Simulation summary

trigonal F6Rb2Sn (space group P-3), +5.4% [0001]/[1-100] shear strain / DFT (PBE) / electron effective mass: 0.71 m₀
orthorhombic Pb2SSe (space group Amm2) / LDA (VWN) / electron effective mass: 0.13 m₀
monoclinic Al3N4Sc (space group Cm), (100) plane strained biaxially by -1% / vdW-DF2 / electron effective mass: 1.10 m₀
tetragonal O4ScTa (space group I-4m2) / WC (remark: doubtful) / electron effective mass: 0.48 m₀
monoclinic HfOS3Sn (space group Cm), under uniaxial strain of +3.6% in the [010] direction / DFT (PBEsol) (remark: doubtful: the gap is so narrow that the bands may be inverted) / electron effective mass: 0.36 m₀
RbAu3Se2 (space group P-3m1), +3.6% biaxial strain in the (0001) plane / DFT (PBEsol) / electron effective mass: 0.29 m₀
tetragonal SeTe2Zn3 (space group I-4m2), under uniaxial strain of +1.2% in the [001] direction / DFT (PBEsol) / electron effective mass: 0.08 m₀
YGaAl2N4 (space group P3m1), on the lattice of ScGaAl2N4 / PW91 / electron effective mass: 0.26 m₀
tetragonal CaCl2H2Rb2 (space group P4/mmm) / PBE+D4 / electron effective mass: 0.90 m₀
monoclinic GeO8Pb2Si (space group C2/m), using the Sn2GeSiO8 cell parameters / DFT (LDA) / electron effective mass: 0.26 m₀
orthorhombic HfO8Si2Ti (space group Immm) / DFT (r2SCAN) / electron effective mass: 0.90 m₀
Mg2Zn3O5 (space group Imm2), -2.25% biaxial strain in the (001) plane, other dimensions held / DFT (LDA) / electron effective mass: 0.26 m₀
Mo4Se4TeS3 (space group Cm), +1% uniaxial strain along [100] / GFN1-xTB (tight binding) / electron effective mass: 0.93 m₀
GeSc2SeTe3 (space group Imm2) / DFT (PBE) / electron effective mass: 0.45 m₀
tetragonal Ba3In2O6 (space group I4/mmm), (100) biaxial strain, ε∥ = -2.4%, ε⊥ = 0 / DFT (PBEsol) / electron effective mass: 0.33 m₀
cubic PbTiO3 (space group Pm-3m) / LAK (remark: doubtful) / electron effective mass: 0.73 m₀
cubic O3SrZr (space group Pm-3m), pressure: 7.5 GPa / LAK / electron effective mass: 0.51 m₀
tetragonal Ag2AlInTe4 (space group I-4) / rSCAN / electron effective mass: 0.10 m₀
GaAlN2 (space group P3m1), +2.4% biaxial strain in the (0001) plane / revPBE+D3(BJ) / electron effective mass: 0.23 m₀
monoclinic Al5As2PSb2 (space group Cm), under uniaxial strain of -2.4% in the [001] direction / PBE+D3(BJ) / electron effective mass: 0.37 m₀
cubic B3InN4 (space group P-43m) / vdW-DF2 / electron effective mass: 0.79 m₀
Mg3CdZn2Te6 (space group P3m1) / DFT (r2SCAN) / electron effective mass: 0.14 m₀
chalcopyrite As2CdSi / DFT (PBE) / electron effective mass: 0.04 m₀
ZrSnO4 (space group Pnc2) / DFT (r2SCAN) / electron effective mass: 0.58 m₀